Computed values

| Crystal | Space group | Theory | Real part ε$_1$ of the complex permittivity for 633 nm light | Imaginary relative permittivity (2nk) at 633 nm |
|---|---|---|---|---|
| CaNiAsH$_2$ | P6$_3$/mmc, no. 194 | DFT (r2SCAN) | 3.5 | 8.3 |
| Sc$_2$CoPd | P4/mmm, no. 123 | DFT (r2SCAN) | -3.3 | 17 |
| HfNb$_3$Al$_2$C$_2$ | P3m1, no. 156 | DFT (r2SCAN) | 4.5 | 17 |
| Ta$_2$Ni$_9$Ga | P4/mmm, no. 123 | DFT (r2SCAN) | 5.3 | 34 |